Computed values

At the PBE+D3(BJ) level, Li2AgHF2 (P-3m1) (+3% biaxial strain in the (0001) plane) (remark: doubtful: the gap is so narrow that the bands may be crossed or inverted) shows a theoretical minimum direct band gap of 2.256 eV.
According to DFT-PBE, KAu3S2 (No. 12) (on the lattice of RbAu3S2) has a theoretical minimum direct band gap of 1.424 eV.
According to DFT-PBEsol, inverse perovskite Sc3AlC has an average volume per atom of 17.9 Å³ per atom.
At the DFT-PBE level, CdIn2GeO6 (No. 187) (at 4 GPa) shows an average volume per atom of 13.2 Å³ per atom.
At the PBE+D3(BJ) level, In6Ga2Te3Se5 (No. 6) (-1% biaxial strain in the (001) plane) (remark: doubtful: the gap is so narrow that the bands may be inverted) shows an electron effective mass of 0.06 m0.
At the DFT-PBE level, GeTiO4 (No. 216) shows an average volume per atom of 23.1 Å³ per atom.
According to DFT-PBEsol, MnFe2Ni9 (P4/mmm) (+1.5% biaxial strain in the (110) plane) has an out-of-plane strain ε⊥ for the (110) orientation of -0.907 %.
According to DFT-PBEsol, Pb3SnTi2O9 (No. 123) has an electron effective mass of 0.68 m0.
According to r²SCAN+D3(BJ), Al4TeSe2S (No. 156) has a C33 of 31.63 GPa, a C44 of 8.51 GPa and a ν_VRH of 0.240.
According to PET-OMat-S (machine-learned potential), Ni2TeCS2 (No. 4) has a lowest Γ-point phonon frequency excluding acoustic modes (imaginary reported as negative) of 49.30 cm-1.
According to DFT-HSE06, MnH2O2 (No. 164) (on the lattice of MgH2O2) has a net spin moment of 1.00 Bohr magnetons per atom.
At the DFT-PBEsol level, SnPb3C2Ge2 (No. 25) shows a DOS within ~0.2 eV of EF of 0.276 states/eV per atom.
According to DFT-PBEsol, ScInAlN3 (No. 164) (P-3m1 order with 33% unlike pairs) has a theoretical band gap Eg of 1.64 eV.
At the TPSS level, SnPtSe4 (No. 156) (remark: doubtful: the gap is so narrow that the bands may be crossed or inverted) shows a theoretical minimum direct band gap of 1.113 eV.
At the DFT-PBE level, La2FeAlO6 (No. 225) (at 3 GPa) shows a largest local magnetic moment (spin contribution) of 3.997 μB.
According to GFN1-xTB (tight binding), AgCl (P63mc) has an electron effective mass of 0.90 m0. When AgCl (Fm-3m) is measured, the electron mass is 0.431 m_e (polaron mass, cyclotron resonance).
At the DFT-r2SCAN level, cubic perovskite BaMoO3 (at 10 GPa) (remark: without LO-TO splitting) shows a highest optical phonon frequency at Γ of 605 cm-1.
At the DFT-PBEsol level, NaIO2Br2 (No. 63) (remark: doubtful) shows an electron effective mass of 0.53 m0.
According to DFT-PBE, TiSn3O8 (No. 71) has an electron effective mass of 0.32 m0.
At the DFT-PBEsol level, Ga4AlBP6 (No. 8) shows an average volume per atom of 18.6 Å³ per atom.
According to MACE-MPA-0 (machine-learned potential), Fe6PtPd5 (P4/mmm) (-1.6% uniaxial strain along [100]) has a strain energy per atom of 2.758 meV per atom and a longitudinal stress in uniaxial tension (+) or compression (−) of -4.031 GPa.
According to DFT-PBEsol, InGa3As4 (Amm2) has an average volume per atom of 24.1 Å³ per atom.
At the HSE06@PBE level, BaTeSe (Fmmm) (-1% biaxial strain in the (010) plane) shows a theoretical minimum direct band gap of 1.947 eV.
According to DFT-PBEsol, BaPbZr2O6 (Pmm2) (remark: doubtful) has a hole effective mass mh* harmonically averaged over directions of 1.694 m0.
According to DFT (LDA), Pb2ZrTiO6 (No. 123) (at 2.5 GPa) has a theoretical band gap Eg of 2.21 eV.
At the vdW-DF-cx level, InOBr (No. 59) (+1.5% uniaxial strain along [010]) shows a strain energy per atom of 1.217 meV per atom and a longitudinal stress in uniaxial tension (+) or compression (−) of 1.163 GPa.
According to DFT-PBEsol, ScTiInC (No. 187) has an average volume per atom of 16.1 Å³ per atom.
According to DFT-r2SCAN, rhombohedral Sb (No. 166) (-3% biaxial strain in the (10-10) plane) (remark: doubtful) has a DOS within ~0.2 eV of EF of 0.078 states/eV per atom.
At the DFT-PBEsol level, GaVO4 (No. 65) (at 15 GPa) shows a theoretical minimum direct band gap of 0.378 eV.
According to DFT-PBEsol, Ba2HfZrO6 (No. 123) (-0.8% biaxial strain in the (110) plane) has a lowest Γ-point phonon frequency excluding acoustic modes (imaginary reported as negative) of 78.61 cm-1, a mean high-frequency relative permittivity of 4.831 and a long-wavelength refractive index n∞ averaged over polarisation directions of 2.198.
According to DFT-PBE, CuAlO2 (No. 160) has a ΔHf of -1.65 eV per atom.
According to DFT (LDA), a freestanding sheet of PtAsF (+3% uniaxial strain in its plane, at right angles to a shortest lattice vector) (remark: without LO-TO splitting) has a highest optical phonon frequency at Γ of 344 cm-1.